melt-quenched amorphous InGaZnO4 (quench rate 3 K/ps), Zn atom (bonded to 4 O at 1.87 to 2.10 Å), defect-free, quenched sample 1; HSE06 on r²SCAN geometries (remark: such values missed their lab check; a learned potential made the glass); quadrupole coupling C_Q of ⁶⁷Zn: 24.6 MHz